First-principles data

Calculations on a gallium atom occupying a scandium lattice site (site 1 of 2) in ScY3O6 (No. 148) (1/4 substitution) with r²SCAN+rVV10 yield a calculated largest Eg near the Fermi energy of 5.069 eV and a calculated ε(lowest unoccupied) − ε(highest occupied) of 5.069 eV.
Calculations on a lutetium atom occupying a silver lattice site in monoclinic silver carbonate (1/12 substitution) with HSE06 yield a calculated largest Eg near the Fermi energy of 1.407 eV and a calculated ε(lowest unoccupied) − ε(highest occupied) of 1.407 eV. In the lab, undoped Ag2CO3 (monoclinic, P21/m) shows a band gap of 2.5 eV.